Calculated properties

## Al2ZnMg2Si3N8 (space group Pm, no. 6)
PBEsol results
ΔE_f: -1.14 eV per atom

## NbW2ZrSi4 (space group Pm)
r²SCAN+SOC results
remark: doubtful: it includes the strain energy of another functional's geometry
ΔE_f: -0.33 eV per atom

## NaKRb2S6 (space group Cm, no. 8)
PBEsol results
ΔE_f: -0.79 eV per atom

## BiOI (space group Pnma, no. 62)
PBEsol results
ΔE_f: -1.02 eV per atom

## NbTi2N3 (space group I4/mmm, no. 139)
PBEsol results
ΔE_f: -1.70 eV per atom

## Na2TaNbO6 (space group P4/m)
r2SCAN results
remark: doubtful: it includes the strain energy of another functional's geometry
ΔE_f: -2.81 eV per atom

## Cr3Ag2Se6Te (space group P-62m, no. 189)
r2SCAN results
remark: doubtful: it includes the strain energy of another functional's geometry
ΔE_f: -0.25 eV per atom

## ordered Zr0.5Ti0.5O2 (space group Pmma, no. 51)
r²SCAN+D3(BJ) results
ΔE_f: -3.50 eV per atom
experimental value: ZrTiO4 (Pbcn): formation enthalpy -2024.1 kJ/mol (298 K)

## ZnCdMgO3 (space group P3m1, no. 156)
SevenNet-l3i5 (machine-learned potential) results
ΔE_f: -1.64 eV per atom

## BaCaTiNbO6 (space group P4mm)
MACE-MPA-0 (machine-learned potential) results
ΔE_f: -3.05 eV per atom

## NbLiS3 (space group R3c, no. 161)
PET-MAD-S 1.6 (machine-learned potential) results
ΔE_f: -1.13 eV per atom

## SnZrS2Se2 (space group P2/m, no. 10)
LDA results
remark: doubtful: it includes the strain energy of another functional's geometry
ΔE_f: -0.98 eV per atom

## HfNbW2C3 (space group R3m)
PBE results
ΔE_f: -0.37 eV per atom

## ordered SnS1.5Se0.5 (space group P21/m, no. 11), nanosheet, thickness 1 layer
rev-vdW-DF2 results
ΔE_f: -0.39 eV per atom

## CuPt-ordered InP0.5As0.5
LDA results
remark: doubtful: it includes the strain energy of another functional's geometry
ΔE_f: -0.21 eV per atom

## Mg6As2BiSb (space group Fmm2, no. 42)
PBE results
ΔE_f: -0.41 eV per atom

## ordered InSb0.25As0.75 (space group I-42m, no. 121)
r²SCAN+SOC results
remark: doubtful: it includes the strain energy of another functional's geometry
ΔE_f: -0.02 eV per atom

## BiSbSeTe2 (space group Pm, no. 6), nanosheet, thickness 1 layer
r²SCAN+D3(BJ) results
ΔE_f: -0.19 eV per atom

## PtPd3Ge2Si2 (space group Pm, no. 6)
PET-MAD-S 1.6 (machine-learned potential) results
ΔE_f: -0.50 eV per atom

## ordered Ta0.5Nb0.5N (space group C2, no. 5)
PET-OMat-S (machine-learned potential) results
ΔE_f: -1.13 eV per atom

## Al2GaAs2P (space group Cm, no. 8)
AM05 results
remark: doubtful: it includes the strain energy of another functional's geometry
ΔE_f: -0.40 eV per atom

## W2Se3S (space group Cm)
PET-MAD-S 1.6+D3(BJ) (machine-learned potential) results
ΔE_f: -0.73 eV per atom

## Hg3Sn (space group C2/m)
PW91 results
remark: doubtful: it includes the strain energy of another functional's geometry
ΔE_f: 0.09 eV per atom

## GeAsSe (space group Pnna, no. 52)
PET-OMat-S+D3(BJ) (machine-learned potential) results
ΔE_f: -0.12 eV per atom

## CdP2 (space group I4122, no. 98)
PET-OMat-S+D3(BJ) (machine-learned potential) results
ΔE_f: -0.07 eV per atom

## ScInCd2Al2O8 (space group Pm)
PW91 results
remark: doubtful: it includes the strain energy of another functional's geometry
ΔE_f: -2.30 eV per atom

## ordered Cd0.2Zn0.8S (space group R3m, no. 160)
PBE results
ΔE_f: -0.75 eV per atom

## LiNa2N3O6 (space group Imm2, no. 44)
PBEsol results
ΔE_f: -0.95 eV per atom

## ordered Si1.5Ge0.5C (space group I-4m2, no. 119)
PBE results
ΔE_f: 0.17 eV per atom

## beta-TaNO
SevenNet-0 (machine-learned potential) results
ΔE_f: -1.97 eV per atom

## ZnMg3Si4O12 (space group C2, no. 5)
PBE results
remark: doubtful: it includes the strain energy of another functional's geometry
ΔE_f: -2.65 eV per atom

## Zn4Se3S (space group P-43m)
SevenNet-l3i5 (machine-learned potential) results
ΔE_f: -0.74 eV per atom